Simulation summary

formula, space group, case, method, remark, result
CuInGe, #216, lattice fixed to that of LiInGe, optB88-vdW, -, average DOS within approximately ±0.2 eV of the Fermi level 0.325 states/eV per atom; mean Fermi speed 8.325 10⁵ m/s
LaYGa2Zn2, P-3m1, -, rev-vdW-DF2, -, average DOS within approximately ±0.2 eV of the Fermi level 0.544 states/eV per atom
W2Co3Al, #65, -2.4% equibiaxial strain in (001), TM, -, average DOS within approximately ±0.2 eV of the Fermi level 0.836 states/eV per atom
cubic BaOsO3, -, -, HSE06, -, average DOS within approximately ±0.2 eV of the Fermi level 0.663 states/eV per atom
Y4Sc, #87, lattice fixed to that of La4Sc, optPBE-vdW, -, average DOS within approximately ±0.2 eV of the Fermi level 1.982 states/eV per atom
TiTaNbIr, #216, -, HSE06, -, average DOS within approximately ±0.2 eV of the Fermi level 0.672 states/eV per atom; mean Fermi speed 4.180 10⁵ m/s
ZrCuAl, #194, -, PBEsol, -, average DOS within approximately ±0.2 eV of the Fermi level 0.852 states/eV per atom; G_VRH 64.75 GPa; Hill Young's modulus E_H 165.7 GPa; single-crystal elastic constant C11 223.8 GPa; single-crystal elastic constant C12 75.46 GPa; single-crystal elastic constant C13 98.91 GPa
ScRhAu2, #123, -, PBEsol, -, average DOS within approximately ±0.2 eV of the Fermi level 0.167 states/eV per atom; G_VRH 69.93 GPa; Hill Young's modulus E_H 185.3 GPa; single-crystal elastic constant C11 259.4 GPa; single-crystal elastic constant C12 130.8 GPa; single-crystal elastic constant C13 140.4 GPa
Mn2AlSi, #107, -, PBEsol, -, average DOS within approximately ±0.2 eV of the Fermi level 0.573 states/eV per atom; mean Fermi speed 2.156 10⁵ m/s; G_VRH 101.9 GPa; Hill Young's modulus E_H 257.6 GPa; single-crystal elastic constant C11 354.8 GPa; single-crystal elastic constant C12 54.05 GPa
RhSn2, #225, +1% equibiaxial strain in (001), HSE06, -, average DOS within approximately ±0.2 eV of the Fermi level 0.315 states/eV per atom; mean Fermi speed 9.818 10⁵ m/s; strain energy 2.438 meV per atom; average of the two in-plane principal stresses (tension taken as positive) 1.681 GPa
Ca2AgAl7, #99, -, LDA (VWN), -, average DOS within approximately ±0.2 eV of the Fermi level 0.230 states/eV per atom
ScTi2InC, P4/mmm, -, r²SCAN, -, average DOS within approximately ±0.2 eV of the Fermi level 0.627 states/eV per atom; directionally averaged bare plasma frequency 3.230 eV; ω_p (basal plane) 3.147 eV; Drude plasma frequency for light polarized along c 3.391 eV; ρ_0λ averaged over transport directions 15.51 10⁻¹⁶ Ω m²; ρ_0λ within the basal plane 16.11 10⁻¹⁶ Ω m²
BaCuInSi2, I-4m2, on the lattice of BaCuAlSi2, MS-B86bl, -, average DOS within approximately ±0.2 eV of the Fermi level 0.193 states/eV per atom
Cu5SnSb, #123, -, HSE06, doubtful: it relaxed to a cell whose proportions differ from the given one's by over 8%, average DOS within approximately ±0.2 eV of the Fermi level 0.247 states/eV per atom
MnCoSi4, #123, -, TASK, -, average DOS within approximately ±0.2 eV of the Fermi level 0.510 states/eV per atom; spin polarization near E_F -68.81 %; maximum spin magnetic moment on a single atom 0.636 μB
Ti2Ni, #140, lattice fixed to that of Hf2Ni, r²SCAN, -, average DOS within approximately ±0.2 eV of the Fermi level 1.744 states/eV per atom